Simulation summary

AgNi₃Al₄ (Cmmm); SevenNet-l3i5 (machine-learned potential) (remark: doubtful: it relaxed to a cell whose proportions differ from the given one's by over 8%); lowest zone-center optical phonon frequency (negative if imaginary) 57.86 cm⁻¹